Compound; Space group; Theory; Result
triclinic Mg2Zn4Ga3; P-1; DFT-r2SCAN; "electrons per atom (filled shells, Zn 3d) 10; band centre from the Fermi level (filled shells, Zn 3d) -8.01 eV; electrons per atom (filled shells, Ga 4s) 1.5; band centre from the Fermi level (filled shells, Ga 4s) -6.70 eV; electrons per atom (filled shells, Ga 4p) 3.2; band centre from the Fermi level (filled shells, Ga 4p) -3.53 eV"
Ta2NbWCo2; Fmm2; DFT-r2SCAN; "states at the Fermi level per eV per atom of its element (Ta 5d) 0.74; states at the Fermi level per eV per atom of its element (Nb 4d) 0.72; states at the Fermi level per eV per atom of its element (W 5d) 0.72; states at the Fermi level per eV per atom of its element (Co 3d) 0.50"